Computed values

| crystal | system | theory | remark | result |
|---|---|---|---|---|
| bare, distorted (100) surface of cubic TaN | Cl atom (bonded to Si, and to Ta of the surface; one of 2 alike) of intact adsorbed SiH2Cl2, surface coverage 0.65 nm⁻² | r2SCAN+rVV10 | the thin slab distorts; the surface is metastable, as it has a lower form; at best metastable, as a reacted form is lower | bonded Cl–Si distance 2.36 angstrom; chlorine–tantalum bond distance to the surface 2.57 angstrom; height relative to the topmost heavy atom of the surface before adsorption 2.0 angstrom |
| 4H-silicon carbide | Cl_C–As_Si pair, 4H polytype, charge state -1, C1 symmetry, close to Cs | PBEsol at r2SCAN's lattice | - | d_min(Cl–Si) at the defect 2.160 angstrom |